Calculated properties

compound & space group & system & theory & remark & result & lab value \\
\hline
pristine CoSi$_2$(111) terminated by a complete Si–Co–Si triple layer & - & surface Si atom (bonded to 3 Co and 3 Si, and to F of the adsorbate; 0.1 Å below the adsorbate-free surface's top heavy atom) beside reacted CF3 (split into CF2 (on Co and Si) and F (on Si)), adsorbed at a surface density of 0.91 × 10¹⁴ per cm² & r²SCAN on r²SCAN+rVV10 geometries & other products may be lower & ground-state Bader charge of Si 1.19 e; Bader charge on Si in the core-hole state, including the charge of the hole 0.42 e & - \\
GaN & #186 & F interstitial at the (a+c)-type threading dislocation of mixed character, 1/3⟨11-23⟩(1$\bar{1}$00) slip system, dislocation line along [0001], lowest-energy core configuration found, 1 defect per 10.4 Å of dislocation length & DFT (r2SCAN) & not checked against measurements & core-site defect level (+2/0) above bulk E$_v$ 0.89 eV; core-site defect level (0/-1) above bulk E$_v$ 1.29 eV; charge transition level ε(+3/+2) in the bulk, relative to the VBM 0.02 eV; charge transition level ε(+2/-1) in the bulk, relative to the VBM 0.34 eV & - \\
dangling bond on a Ga atom back-bonded to two As and one O, near the interface between Al$_2$O$_3$ and In$_{0.5}$Ga$_{0.5}$As(001) terminated by cations & - & 0.4 Å into the In0.5Ga0.5As from interface 1, the upper cation-terminated (001) face of In0.5Ga0.5As against Al2O3, Fermi level at the VBM of In0.5Ga0.5As, against H2 molecules & DFT (r2SCAN) & one site in one model; not checked against measurements & defect formation energy with the hydrogen-passivated site as the starting structure, charge +1 0.21 eV; defect formation energy with the hydrogen-passivated site as the starting structure, charge 0 0.77 eV; defect formation energy with the hydrogen-passivated site as the starting structure, charge -1 1.50 eV & - \\
TiO$_2$:Hf (rutile, 1 Hf_Ti in 8 f.u.) & - & (101) layer lattice-matched to MoO$_2$ by in-plane strain, P1 symmetry & DFT-LDA & not checked against measurements; for one orientation of the dopants & total-energy difference (strained minus stress-free cell) 70.7 meV per formula unit; mean in-plane stress (positive for tension) 9.5 GPa; in-plane strain imposed via the basal lattice parameter (positive = tensile) 4.96 %; ε$_{in}$-plane imposed through lattice constant c (tensile strain positive) -6.68 % & - \\
hydroxylated α-Al2O3(0001), with 15.3 bridging OH per nm² & - & intact adsorbed HfI4, coverage 0.73 per nm² & r²SCAN on r²SCAN+rVV10 geometries & - & adsorption-induced vacuum level shift ΔE$_{vac}$ (relative to the surface without adsorbate) 2.11 eV & - \\
the gas-phase dissociation HfBr2⁺ → HfBr⁺ + Br & - & - & ωB97M-V//ωB97X-D3(BJ) & not checked against measurements; spin-contaminated & fragmentation energy at 0 K 3.88 eV & - \\
chlorinated monoclinic HfO2(-111), with 9.2 Cl per nm² & - & reaction Hf(CH3CN)2* + 4 Cl* → Hf vacancy + HfCl4(CH3CN)2(g) at a top Hf atom (originally bonded to 4 O and 3 Cl), 1.31 nm² cell & rev-vdW-DF2//r²SCAN+rVV10 & not checked against measurements; a state may be metastable; includes the strain of a crowded layer; may include a rearrangement of the surface & ΔE$_{des}$ of the etch product 1.72 eV & - \\
amorphous Si$_3$N$_4$ with 4.3 NH$_2$ and 4.3 NH per 100 Å² of surface & - & reaction N-H* + MoCl5 → N-MoCl4* + HCl at a full inhibitor layer of 2,2,6,6-tetramethyl-3,5-heptanedione (enol) (bound by Hthd + NH2* → C11H19O2* + NH3; 1.7 per nm²), less one molecule per cell,, surface cell area 1.16 nm², p = 10 Pa & transition-state theory on optB88-vdW//r²SCAN+rVV10 & not checked against measurements; an unconfirmed saddle; its edge-sharing tetrahedra may be unusually reactive; one patch of a glass that a learned potential made; the adsorbed precursor is ionized, so this holds only at about one per cell; the reference layer relaxed to a lower form; the slab has a lower form; with estimated vibrations & Arrhenius activation energy for reaction from the adsorbed state (400 °C) 0.14 eV; log10 of the surface reaction rate constant relative to the adsorbed state, k in s⁻¹, T = 400 °C 9.5 & - \\
substitutional hydrogen on an oxygen site, H_O, in amorphous indium gallium zinc oxide (In:Ga:Zn = 10:1:1) & - & E$_F$ at the conduction band edge, referenced to half the total energies of O$_2$ and H$_2$ & HSE06 (relaxed in HSE06) & a learned potential made the glass; not checked against measurements; some of its traps are shallow in r2SCAN, and may ionise in a larger cell & site-to-site standard deviation of the formation energy in charge state -1 0.76 eV & - \\
Ag interstitial in a-Na$_2$Si$_2$O$_5$ & - & in charge state -1, E$_F$ = (E$_{VBM}$ + E$_{CBM}$)/2, averaged over the most favourable site per cell & HSE06 on r²SCAN geometries & not checked against measurements; a learned potential made the glass & formation energy with μ_Ag set to the energy of an isolated Ag atom 1.77 eV & - \\
hydrogenated amorphous silicon carbon nitride (SiCN:H) with 21 at.% H (model composition Si$_{46}$N$_{32}$C$_{26}$H$_{28}$) & - & reaction Si-H + HF → Si-F + H2 of one molecule with one Si-H bond, single site chosen for low TS energy, bond length: 1.49 Å, attacked Si coordination: 1 H + 1 N + 2 C, leaving H coordination: 1 Si & r²SCAN+rVV10 & the glass is a bond-switching model; other bonds change too; this glass's gap and easiest reactions may be those of defects & ZPE correction to the energy of the unreacted molecule next to the bond (relative to the free gas and bare glass) 0.03 eV; zero-point energy correction to the energy of reaction (from the gas-phase molecule and the empty glass, with the by-product released as free gas) -0.15 eV & - \\
dissociation of gaseous GaO into Ga and O atoms & - & - & PBE0-D3(BJ)//ωB97X-D3(BJ) & not checked against measurements & energy required to break the bond at T = 0 K 4.04 eV & - \\
low-cristobalite SiO$_2$ (101) facet terminated by single silanols at 4.9/nm² & - & C atom (in C8H11O2Si; bonded to H and 2 C; one of 5 alike) of the adsorbed product of the step O-H* + SiPh(OMe)3 → O-SiPh(OMe)2* + MeOH, adsorbed at a surface density of 0.61 × 10¹⁴ per cm² & PBEsol ΔSCF on r²SCAN+rVV10 geometries & not checked against measurements; the product may have lower forms & core-level C 1s binding-energy shift (relative to C bonded to H and 2 C in gaseous SiPh(OMe)3, 1.39 and 1.40 Å from its heavy neighbours) 0.30 eV & - \\
Ti$_5$Si$_3$ & #193 & interstitial sodium ($\mathrm{Na_{i}}$) & optB86b-vdW on r²SCAN geometries & not checked against measurements & dissolution energy of Na, referenced to bulk Na 3.51 eV & - \\
AlHCl$_2$(ads) on Cu(111) & - & - & r²SCAN+rVV10//rev-vdW-DF2 & the same calculation in rev-vdW-DF2 missed its lab check & energy of adsorption (negative = exothermic) -1.88 eV; formation energy referenced to solid Al and gas-phase HCl and H$_2$ -3.55 eV & - \\
Si(100)-(2×1), with one Cl on each dimer atom, after replacing 3.4 Cl per nm² by F & - & 1.18 nm² cell & HSE06//r²SCAN+rVV10 & r2SCAN+rVV10 missed its lab check on level shifts & change in the vacuum level from the unmodified surface, with potentials aligned deep in the slab 0.24 eV & - \\
Al & - & rhodium substitutional ($\mathrm{Rh_{Al}}$) & DFT (PBEsol) & this method missed its lab check & defect relaxation volume -9.4 Å3; strain derivative of the formation energy under tensile biaxial strain in the (111) plane 54 meV/%; strain derivative of the defect formation energy under uniaxial tension along [100] 14 meV/% & - \\
the reaction Al(N(CH3)2)3Cl* → Al(N(CH3)2)2Cl* + N(CH3)2* on Al-terminated γ-TiAl(110) & - & - & harmonic transition-state theory on rev-vdW-DF2 & this method missed its lab check on barriers & log10 k$_{fwd}$ (s⁻¹) at 200 °C 7.3; log10 k$_{fwd}$ (s⁻¹) at 300 °C 8.3; log10 k$_{fwd}$ (s⁻¹) at 400 °C 9.0; common logarithm of the rate constant of the back reaction in s⁻¹ per site, at 300 °C and unit coverages 2.5 & - \\
O/Ge(100), coverage 0.8 O nm⁻², adsorbed on the clean p(2×2) buckled-dimer reconstruction & - & reaction 1/2 O2(g) → O(surface), simulation cell with a 1.28 nm² cross-section parallel to the surface & RPBE//r²SCAN+rVV10 & r2SCAN+rVV10 missed its lab check on metals; a rebuilt layer, which a real surface needn't reach & mean reaction energy between zero coverage and this coverage -2.07 eV & - \\
Ta(CH3O)5 adsorbed on Al-terminated Al3Ta(110) & - & - & optB88-vdW//rev-vdW-DF2 & the same calculation in rev-vdW-DF2 missed its lab check; some starts fell apart, so it may be short-lived & energy of adsorption (negative = exothermic) -3.54 eV; formation energy referenced to solid Ta and gas-phase CH$_4$, H$_2$O and H$_2$ -2.06 eV & - \\
transition state of the gas-phase reaction Si(CH3)3(N(CH3)2) + SiF(OH)(OSiH3)2 → Si(CH3)3(OSiF(OSiH3)2) + HN(CH3)2 & - & singlet path; second reactant: a molecular model of a silanol beside a fluoride; surface modeled: silica & ωB97X-D3(BJ) & - & bond-forming H···N distance 1.04 Å; forming-bond H-N Mayer BO 0.86 & - \\
aqueous half-reaction [Sb(OH)5(H2O)] + 2 H⁺ + 2 e⁻ ⇌ [Sb(OH)3] + 3 H2O & - & - & ωB97M-V/C-PCM//B3LYP-D4 with no outer waters & the same calculation in ωB97M-V/SMD missed its lab check & E° vs SHE 0.74 V & - \\
pseudomorphic Ir on monolayer WS2 & - & 2 monolayers & r²SCAN+rVV10 & - & work function Φ 5.07 eV; shortest interfacial bond length to substrate S 2.31 Å; average Bader charge of the first-layer atoms 0.11 e; magnitude of the Hirshfeld spin moment per top-layer atom 0.99 μ_B; d-band center of the top layer relative to the Fermi level -1.90 eV & - \\
amorphous indium gallium zinc oxide with an atomic ratio of In:Ga:Zn = 2:1:1 & - & O atom (of a hydroxyl; neighbours Zn at 2.11 Å (which has 4 O), In at 2.22 Å (4 O), In at 2.26 Å (7 O); H at 0.967 Å; 0.97 Å from the defect) at interstitial H (charge -1; as a hydroxyl; nearest metals Ga at 2.4 Å, In at 2.5 Å, In at 2.6 Å, Zn at 2.7 Å and In at 3.0 Å) & LAK ΔSCF on r²SCAN geometries & a learned potential made the glass; it may ionize in a larger cell; metals trap two of the electrons, and in HSE06 such forms are almost never as stable as charge +1; without the cell's charged background, about 0.2 eV higher per unit of positive charge & O 1s core-level shift (CLS) from the mean O binding energy in the pristine film 0.73 eV & - \\
single He atom on freestanding graphene with one O-substituted nanopore (six-carbon ring removed, all 6 rim C atoms replaced) & - & - & transition-state theory on HSE06-D3(BJ) on r²SCAN+rVV10 geometries & not checked against measurements; rough, by a factor of ten or more; no tunnelling & log10(rate/s⁻¹) for single-pore barrier crossing from the gas (p = 1 bar, T = 25 °C) 7.7; log10(rate/s⁻¹) for single-pore barrier crossing from the gas (p = 1 bar, T = 400 °C) 7.9 & - \\
anatase TiO$_2$ & #141 & fluorine-hydrogen pair ($\mathrm{F_{O}}$–$\mathrm{H_{i}}$), charge state +2 & DFT (r2SCAN) & such values missed their lab check, which had only other elements & Ti 2p binding-energy shift from the defect-free crystal in the initial-state approximation (average of 2 atoms 2.4 Å from the defect center) 0.07 eV; Ti 2p binding-energy shift from the defect-free crystal in the initial-state approximation (average of 2 atoms 2.9 Å from the defect center) 0.01 eV; Ti 2p initial-state CLS (binding-energy scale, perfect-crystal reference) of one atom at a distance of 3.7 Å from the defect centre 0.19 eV; Ti 2p initial-state CLS (binding-energy scale, perfect-crystal reference) of one atom at a distance of 4.0 Å from the defect centre 0.19 eV; Ti 2p initial-state CLS (binding-energy scale, perfect-crystal reference) of one atom at a distance of 5.2 Å from the defect centre 0.22 eV & - \\
Ga$_2$O$_3$ in the amorphous state & - & O atom (bonded to 3 Ga at 1.83 to 2.02 Å), sample 2, generated by quenching, no defect introduced & r²SCAN with semicore states & such values missed their lab check; a learned potential made the glass & ¹⁷O quadrupole coupling C_Q (eQV_zz/h) 5.80 MHz & - \\
Ir & Fm-3m & (701) surface, unreconstructed, vicinal to (100) & LDA on rescaled PBEsol geometries & not checked against measurements & work function Φ 5.72 eV & Ir (fcc, Fm-3m): work function = 5.27 eV \\
InAs & F-43m & S on As's site at the intrinsic stacking fault on (111), charge +1, relative to its site in the bulk on the polar fault's lower-energy side & PBEsol on rescaled r²SCAN geometries (VASP) & not checked against measurements; uncertain by about 0.005 eV from the potential step across the fault & segregation energy E$_{seg}$ (negative if favourable) in locally hexagonal stacking, 0.4 Å from the fault centre on the anion-face side -0.003 eV; site energy ΔE in a hexagonal (h) stacking environment, 3.1 Å from the centre of the planar defect towards the cation-terminated face -0.009 eV & - \\
fluorinated rutile SnO2(110), with 4.7 terminal F and 4.7 bridging F per nm² & - & etch step *SnF + *O + HF(g) + H2O(g) → *SnF-F + *O-H + H2O(g) (HF splitting its H-F bond over SnF and O, with H2O as the proton's relay), 1.29 nm² cell & HSE06-D3(BJ)//r²SCAN+rVV10 & not checked against measurements; other bonds change too; sensitive to the slab's thickness & best-site net reaction energy including product desorption, relative to the separated reactants 1.28 eV & - \\
SiC & P63mc & interstitial He at the double Shockley stacking fault (6,2) on (0001), 4H polytype, Zhdanov numbers counted towards the Si face, charge 0 & r²SCAN (VASP) & - & q$_{Bader}$(He) at the lowest-energy site in or beside the fault -0.1 e; distance from He to its nearest Si neighbor at the most energetically favorable site within or next to the fault 1.943 Å; Q$_{Bader}$(He), far from the fault -0.1 e; shortest He–Si bond length far from the fault 2.010 Å; ΔV$_{rel}$ at a site remote from the fault plane 3.4 Å3 & - \\
monoclinic HfO2(010) between Pt(111) electrodes & - & Pt atom (bonded to 9 Pt at 2.69 to 3.02 Å and 2 Hf at 3.13 to 3.29 Å; 0.3 Å outside the electrode's outer plane) in a stack & DFT (r2SCAN) & one small model of the interface & ground-state Bader charge of Pt -0.34 e & - \\